monoclinic Pd₅Zn₆ in C2/m, monoclinic, (010) surface plane, t_film = 12.8 Å
functional: DFT-PBEsol
workfunction: 4.62 eV

tetragonal CaCo₄In₆ in I4̄2m, tetragonal, (001) surface plane, t_film = 14.3 Å
functional: DFT-HSE06
workfunction: 4.32 eV

trigonal Co₃Pt₂NiSi₃ in P3m1, trigonal, (112̄0) surface plane, t_film = 7.6 Å
functional: DFT-PBEsol
workfunction: 4.92 eV

WPt₃Ni, (010)-oriented slab, about 14 Å thick, orientation given in the ordered crystal's axes, with palladium in place of the outermost platinum
functional: DFT-HSE06
workfunction: 4.68 eV

monoclinic RhBi₂, (001) surface plane, t_film = 12.3 Å
functional: DFT-PBEsol
workfunction: 4.26 eV

hexagonal Mg₆MnGa₂ in P6̄2m, hexagonal, (101̄0) surface plane, t_film = 6.9 Å
functional: MS1
remark: not the ground state
workfunction: 3.82 eV

Sr₂RhCuO₆, (100)-oriented slab, roughly 10 angstroms thick
functional: DFT (LDA)
workfunction: 5.43 eV

ZrMo4, (100) film, about 7 Å thick ({210} on the underlying cubic axes)
functional: HSE12s+SOC
workfunction: 4.36 eV

tetragonal Sc₄CoCu₃ in P4/mmm, tetragonal, (110) surface plane, t_film = 8.9 Å
functional: DFT-HSE06
remark: doubtful
workfunction: 3.53 eV

Y3Pt2Ni, (110) film, about 12 Å thick ({110} on the underlying cubic axes), with Co for the outermost Pt
functional: DFT-HSE06
workfunction: 3.27 eV

orthorhombic SrMg₂Pt in Cmcm, orthorhombic, (001) surface plane, t_film = 4.1 Å
functional: vdW-DF-C09
remark: doubtful
workfunction: 2.61 eV

ZrPd2In, (110) film, about 7 Å thick, with Al for the outermost In
functional: DFT-r2SCAN
workfunction: 4.22 eV

MnSnSe4 in P2/m, sheet, 2 layers
functional: r²SCAN+rVV10
remark: doubtful
workfunction: 5.88 eV

monoclinic HfSbSe₄ in C2/m, monoclinic, nanosheet, thickness of 4 layers
functional: r²SCAN+D3(BJ)
remark: doubtful
workfunction: 5.76 eV

L12 Pt3In in Pm-3m, (311) surface, 3.6 Å film
functional: DFT-PBEsol
workfunction: 4.83 eV

CaZrP in P4/nmm, (100) surface, 18.5 Å film
functional: DFT-r2SCAN
workfunction: 3.45 eV

tetragonal Ni₃InAl₂ in P4/mmm, tetragonal, (110) surface plane, t_film = 8.3 Å
functional: DFT-HSE06
workfunction: 4.65 eV

FeCo4Ni4 in I4/mmm, (001) surface, 5.2 Å film
functional: DFT (LDA)
workfunction: 4.72 eV

rhombohedral InGeTe₂ in R3̄m, rhombohedral, (112̄0) surface plane, t_film = 8.5 Å
functional: DFT-PBEsol
workfunction: 4.47 eV

ZrSeTe, neutral Te vacancy in a sheet, 48-atom cell
functional: DFT-HSE06
workfunction: 4.70 eV

cubic MgScPtAu in F4̄3m, cubic, (110) surface plane, t_film = 11.5 Å
functional: DFT-r2SCAN
workfunction: 3.91 eV

hexagonal Zr₃PdAu₂Zn₃ in P6̄2m, hexagonal, (101̄0) surface plane, t_film = 19.3 Å
functional: DFT-HSE06
workfunction: 4.10 eV

Nb2W2Mo in Fmm2, (110) surface, 6.5 Å film
functional: AM05
workfunction: 3.54 eV

tetragonal Rh₅Pt₂ in I4/mmm, tetragonal, (101) surface plane, t_film = 8.0 Å
functional: DFT-HSE06
workfunction: 4.73 eV